Calculated properties

formula, case, functional, remark, result
a-InGaZnO₄ obtained at a quenching rate of 270 K ps⁻¹, "O atom (bonded to 1 Ga and 3 Zn; to 1 Ga and 2 Zn without the defect; 3.73 Å from the defect) at an O vacancy holding two H (charge 0; as two H on metals; the missing O was bonded to 1 In, 1 Ga and 2 Zn; nearest metals Ga at 1.9 Å, Zn at 2.1 Å, Zn at 3.1 Å, In at 3.3 Å and In at 3.4 Å)", DFT (r2SCAN), such values missed their lab check; a learned potential made the glass; includes a lasting rearrangement of the glass, quadrupole coupling C_Q of ¹⁷O -3.82 MHz; field-gradient asymmetry η 0.45
"amorphous mixed oxide of indium, gallium and zinc in the atomic proportions 1:3:2", "O atom (bonded to 1 In, 2 Ga and 1 Zn; 3.96 Å from the defect) at an O vacancy holding one H (charge +1; as H on metal; the missing O was bonded to 1 Ga and 3 Zn; nearest metals Ga at 1.7 Å, Zn at 2.1 Å, Zn at 2.1 Å, Zn at 2.3 Å and Ga at 3.0 Å)", LAK on r2SCAN geometries, such values missed their lab check; a learned potential made the glass, quadrupole coupling C_Q of ¹⁷O 3.75 MHz
"amorphous mixed oxide of indium, gallium and zinc in the atomic proportions 4:2:3", "O atom (bonded to 3 In; 2.06 Å from the defect) at interstitial H (charge +1; as a hydroxyl; nearest metals Zn at 2.4 Å, In at 2.5 Å, Zn at 2.5 Å, In at 2.6 Å and In at 2.6 Å)", HSE06 on r2SCAN geometries, such values missed their lab check; a learned potential made the glass, quadrupole coupling C_Q of ¹⁷O 5.70 MHz
In-Ga-O in the amorphous phase (In:Ga at. ratio 3:1), "O atom (bonded to 3 In and 1 Ga; 2.70 Å from the defect) at an O vacancy holding one H (charge -1; as H on metal; the missing O was bonded to 4 In; nearest metals Ga at 1.6 Å, In at 2.2 Å, In at 2.3 Å, In at 2.6 Å and In at 3.7 Å)", DFT (r2SCAN), "such values missed their lab check; a learned potential made the glass; it may ionize in a larger cell; metals trap two of the electrons, and in HSE06 such forms are almost never as stable as charge +1", quadrupole coupling C_Q of ¹⁷O 3.57 MHz; field-gradient asymmetry η 0.67